{"compound": "substitutional Mg on the Ta site in amorphous TaN", "system": "mean across local environments, one per site", "method": "r²SCAN", "remark": "not checked against measurements; a learned potential made the glass; only 2 sites gave a value; sites were chosen for an easy hop of the host's atom", "binding energy to a neighbouring Ta vacancy (positive if they attract) [eV]": 0.42, "activation energy of the vacancy hop relative to Ta's own (barrier difference less binding) [eV]": -2.13}
{"compound": "Nb on Ta's site in amorphous Ta2N", "system": "mean over sites", "method": "r²SCAN", "remark": "not checked against measurements; a learned potential made the glass; sites were chosen for an easy hop of the host's atom", "binding energy to a neighbouring Ta vacancy (positive if they attract) [eV]": 0.08, "barrier to hop into a neighbouring Ta vacancy [eV]": 0.57, "activation energy of the vacancy hop relative to Ta's own (barrier difference less binding) [eV]": -0.16}
{"compound": "substitutional W on the Ta site in amorphous Ru37Ta37N26", "system": "mean across local environments, one per site", "method": "RPBE on r²SCAN geometries", "remark": "not checked against measurements; a learned potential made the glass; some hops differ from the host atom's; only 2 sites gave a value; sites were chosen for an easy hop of the host's atom", "binding energy to a neighbouring Ta vacancy (positive if they attract) [eV]": 0.08, "activation energy of the vacancy hop relative to Ta's own (barrier difference less binding) [eV]": 0.09}
{"compound": "Ru on Ta's site in amorphous Ta2N", "system": "mean over sites", "method": "PBEsol on r²SCAN geometries", "remark": "not checked against measurements; a learned potential made the glass; some hops differ from the host atom's; only 2 sites gave a value; sites were chosen for an easy hop of the host's atom", "binding energy to a neighbouring Ta vacancy (positive if they attract) [eV]": -0.17, "activation energy of the vacancy hop relative to Ta's own (barrier difference less binding) [eV]": -0.06}
{"compound": "substitutional Au on the Ta site in amorphous Cu50Ta50", "system": "mean across local environments, one per site", "method": "PBEsol on r²SCAN geometries", "remark": "not checked against measurements; a learned potential made the glass; only 2 sites gave a value; sites were chosen for an easy hop of the host's atom", "binding energy to a neighbouring Ta vacancy (positive if they attract) [eV]": 0.01, "barrier to hop into a neighbouring Ta vacancy [eV]": 0.48}
{"compound": "substitutional W on the Ta site in amorphous Ta40W35Si25", "system": "mean across local environments, one per site", "method": "r²SCAN", "remark": "not checked against measurements; a learned potential made the glass; only 2 sites gave a value; sites were chosen for an easy hop of the host's atom", "binding energy to a neighbouring Ta vacancy (positive if they attract) [eV]": -0.22, "barrier to hop into a neighbouring Ta vacancy [eV]": 1.07, "activation energy of the vacancy hop relative to Ta's own (barrier difference less binding) [eV]": 0.35}
{"compound": "substitutional Nb on the Ta site in amorphous Ta36Si14N50", "system": "mean across local environments, one per site", "method": "r²SCAN", "remark": "not checked against measurements; a learned potential made the glass; only 1 site gave a value; sites were chosen for an easy hop of the host's atom", "binding energy to a neighbouring Ta vacancy (positive if they attract) [eV]": -0.14, "barrier to hop into a neighbouring Ta vacancy [eV]": 0.71, "activation energy of the vacancy hop relative to Ta's own (barrier difference less binding) [eV]": -0.16}
{"compound": "Mo on Ta's site in amorphous Ta2N", "system": "mean over sites", "method": "RPBE on r²SCAN geometries", "remark": "not checked against measurements; a learned potential made the glass; sites were chosen for an easy hop of the host's atom", "binding energy to a neighbouring Ta vacancy (positive if they attract) [eV]": -0.14, "barrier to hop into a neighbouring Ta vacancy [eV]": 0.47, "activation energy of the vacancy hop relative to Ta's own (barrier difference less binding) [eV]": -0.06}
{"compound": "Ti on Ta's site in amorphous Ta2N", "system": "mean over sites", "method": "r²SCAN", "remark": "not checked against measurements; a learned potential made the glass; sites were chosen for an easy hop of the host's atom", "binding energy to a neighbouring Ta vacancy (positive if they attract) [eV]": 0.16, "barrier to hop into a neighbouring Ta vacancy [eV]": 0.74, "activation energy of the vacancy hop relative to Ta's own (barrier difference less binding) [eV]": -0.10}
{"compound": "substitutional Cu on the Ta site in amorphous Ta50Si20N30", "system": "mean across local environments, one per site", "method": "r²SCAN", "remark": "not checked against measurements; a learned potential made the glass; sites were chosen for an easy hop of the host's atom", "binding energy to a neighbouring Ta vacancy (positive if they attract) [eV]": 0.15}
{"compound": "substitutional Au on the Ta site in amorphous Ta50Si20N30", "system": "mean across local environments, one per site", "method": "RPBE on r²SCAN geometries", "remark": "not checked against measurements; a learned potential made the glass; some hops differ from the host atom's; only 2 sites gave a value; sites were chosen for an easy hop of the host's atom", "binding energy to a neighbouring Ta vacancy (positive if they attract) [eV]": 0.66}
{"compound": "substitutional Si on the Ta site in amorphous Ta4N", "system": "mean across local environments, one per site", "method": "r²SCAN", "remark": "not checked against measurements; a learned potential made the glass; sites were chosen for an easy hop of the host's atom", "binding energy to a neighbouring Ta vacancy (positive if they attract) [eV]": -0.05, "barrier to hop into a neighbouring Ta vacancy [eV]": 0.87, "activation energy of the vacancy hop relative to Ta's own (barrier difference less binding) [eV]": 0.25}
{"compound": "B on Ta's site in amorphous TaN", "system": "mean over sites", "method": "PBEsol on r²SCAN geometries", "remark": "not checked against measurements; a learned potential made the glass; some hops differ from the host atom's; some hops don't start from their lowest state; sites were chosen for an easy hop of the host's atom", "binding energy to a neighbouring Ta vacancy (positive if they attract) [eV]": 0.52, "activation energy of the vacancy hop relative to Ta's own (barrier difference less binding) [eV]": -0.55}
{"compound": "substitutional Mo on the Ta site in amorphous Ta4N5", "system": "mean across local environments, one per site", "method": "r²SCAN", "remark": "not checked against measurements; a learned potential made the glass; sites were chosen for an easy hop of the host's atom", "binding energy to a neighbouring Ta vacancy (positive if they attract) [eV]": -0.37}
{"compound": "Rh on Ta's site in amorphous TaC", "system": "mean over sites", "method": "r²SCAN", "remark": "not checked against measurements; a learned potential made the glass; some hops don't start from their lowest state; some hops differ from the host atom's; sites were chosen for an easy hop of the host's atom", "binding energy to a neighbouring Ta vacancy (positive if they attract) [eV]": -0.33, "activation energy of the vacancy hop relative to Ta's own (barrier difference less binding) [eV]": -0.44}
{"compound": "substitutional Ru on the Ta site in amorphous Ta39Al14N47", "system": "mean across local environments, one per site", "method": "RPBE on r²SCAN geometries", "remark": "not checked against measurements; a learned potential made the glass; some hops don't start from their lowest state; sites were chosen for an easy hop of the host's atom", "binding energy to a neighbouring Ta vacancy (positive if they attract) [eV]": -0.41, "barrier to hop into a neighbouring Ta vacancy [eV]": 1.05, "activation energy of the vacancy hop relative to Ta's own (barrier difference less binding) [eV]": -0.08}
{"compound": "substitutional Ru on the Ta site in amorphous TaN", "system": "mean across local environments, one per site", "method": "r²SCAN", "remark": "not checked against measurements; a learned potential made the glass; some hops differ from the host atom's; some hops don't start from their lowest state; sites were chosen for an easy hop of the host's atom", "binding energy to a neighbouring Ta vacancy (positive if they attract) [eV]": -0.19, "activation energy of the vacancy hop relative to Ta's own (barrier difference less binding) [eV]": -1.06}
{"compound": "Au on Ta's site in amorphous Ta50C25N25", "system": "mean over sites", "method": "PBEsol on r²SCAN geometries", "remark": "not checked against measurements; a learned potential made the glass; some hops don't start from their lowest state; some hops differ from the host atom's; only 2 sites gave a value; sites were chosen for an easy hop of the host's atom", "binding energy to a neighbouring Ta vacancy (positive if they attract) [eV]": -0.01}
{"compound": "substitutional Al on the Ta site in amorphous Cu50Ta50", "system": "mean across local environments, one per site", "method": "PBEsol on r²SCAN geometries", "remark": "not checked against measurements; a learned potential made the glass; only 2 sites gave a value; sites were chosen for an easy hop of the host's atom", "binding energy to a neighbouring Ta vacancy (positive if they attract) [eV]": 0.03, "barrier to hop into a neighbouring Ta vacancy [eV]": 0.24}
{"compound": "Au on Ta's site in amorphous TaC", "system": "mean over sites", "method": "r²SCAN", "remark": "not checked against measurements; a learned potential made the glass; some hops differ from the host atom's; some hops don't start from their lowest state; sites were chosen for an easy hop of the host's atom", "binding energy to a neighbouring Ta vacancy (positive if they attract) [eV]": 0.77}
{"compound": "substitutional Al on the Ta site in amorphous TaB2", "system": "mean across local environments, one per site", "method": "RPBE on r²SCAN geometries", "remark": "not checked against measurements; a learned potential made the glass; sites were chosen for an easy hop of the host's atom", "binding energy to a neighbouring Ta vacancy (positive if they attract) [eV]": 0.10, "barrier to hop into a neighbouring Ta vacancy [eV]": 0.60, "activation energy of the vacancy hop relative to Ta's own (barrier difference less binding) [eV]": -1.32}
{"compound": "substitutional W on the Ta site in amorphous Ta50C25N25", "system": "mean across local environments, one per site", "method": "RPBE on r²SCAN geometries", "remark": "not checked against measurements; a learned potential made the glass; sites were chosen for an easy hop of the host's atom", "binding energy to a neighbouring Ta vacancy (positive if they attract) [eV]": -0.08, "barrier to hop into a neighbouring Ta vacancy [eV]": 1.40, "activation energy of the vacancy hop relative to Ta's own (barrier difference less binding) [eV]": 0.23}
{"compound": "substitutional Hf on the Ta site in amorphous TaN", "system": "mean across local environments, one per site", "method": "PBEsol on r²SCAN geometries", "remark": "not checked against measurements; a learned potential made the glass; some hops don't start from their lowest state; sites were chosen for an easy hop of the host's atom", "binding energy to a neighbouring Ta vacancy (positive if they attract) [eV]": 0.14, "barrier to hop into a neighbouring Ta vacancy [eV]": 1.08, "activation energy of the vacancy hop relative to Ta's own (barrier difference less binding) [eV]": -0.68}
{"compound": "substitutional Rh on the Ta site in amorphous TaN", "system": "mean across local environments, one per site", "method": "PBEsol on r²SCAN geometries", "remark": "not checked against measurements; a learned potential made the glass; only 2 sites gave a value; sites were chosen for an easy hop of the host's atom", "binding energy to a neighbouring Ta vacancy (positive if they attract) [eV]": -0.50, "activation energy of the vacancy hop relative to Ta's own (barrier difference less binding) [eV]": -0.77}